DFT results

Formula & System & Functional & Remark & D_0 [eV] \\
\hline
gas-phase dissociation GeMeBr3 → GeMeBr2 + Br & - & ωB97M-V//ωB97X-D3(BJ) & not checked against measurements & 3.26 \\
the gas-phase dissociation CF3CHFCHF2 → CHF2CHF + CF3 & parent molecule: 1,1,1,2,3,3-hexafluoropropane & ωB97M-V//ωB97X-D3(BJ) & not checked against measurements & 4.07 \\
the gas-phase dissociation guan → (CH3)2CHNC(N(CH3)2)NC(CH3)2 + H & parent molecule: the neutral radical of the N,N'-diisopropyl-2-dimethylamidoguanidinato ligand & ωB97M-V//ωB97X-D3(BJ) & not checked against measurements & 1.10 \\
gas-phase dissociation PH2Et → PHEt + H & - & CCSD(T)//ωB97X-D3(BJ) & not checked against measurements & 3.45 \\
cleavage of the LaCl3–H2O bond in gas-phase LaCl3(OH2) & - & CCSD(T)//ωB97X-D3(BJ) & not checked against measurements & 1.00 \\
the gas-phase dissociation RuMeCl → RuMe + Cl & - & ωB97M-V//ωB97X-D3(BJ) & not checked against measurements; a ground state's spin is unsure & 3.66 \\
the gas-phase dissociation Sc(SH)2 → Sc(SH) + SH & - & r²SCAN-D4//ωB97X-D3(BJ) & not checked against measurements; a ground state's spin is unsure & 3.84 \\
cleavage of the Te(NH2)–NH2 bond in gas-phase Te(NH2)2 & - & CCSD(T)//ωB97X-D3(BJ) & not checked against measurements & 2.33 \\
dissociation of BCl2Br into BCl2 and Br in the gas phase & - & r²SCAN-D4//ωB97X-D3(BJ) & not checked against measurements & 4.17 \\
gas-phase dissociation InMe2(OAc) → InMe(OAc) + CH3 & - & B2GP-PLYP-D3(BJ)//ωB97X-D3(BJ) & not checked against measurements & 2.72 \\
dissociation of GeH(NH2)3 into Ge(NH2)3 and H in the gas phase & - & CCSD(T)//ωB97X-D3(BJ) & not checked against measurements & 3.51 \\
gas-phase dissociation Sb(OMe) → Sb + OCH3 & - & CCSD(T)//ωB97X-D3(BJ) & not checked against measurements & 2.45 \\